formula  symmetry  system  theory  calculated band gap E<sub>g</sub> [eV]
NaRbGe<sub>2</sub>H<sub>6</sub>  Pm  using the KNaGe<sub>2</sub>H<sub>6</sub> cell parameters  HSE06  2.93
titanium bromide (TiBr<sub>2</sub>)  R3m  using the TiCl<sub>2</sub> cell parameters  r²SCAN+D3(BJ)  0.62
half-Heusler IrNbGe  F-43m  -3% uniaxial deformation along [111]  r²SCAN50  3.56
lead tantalum niobium oxide (PbTaNbO<sub>6</sub>)  Cm  -  HSE06  3.90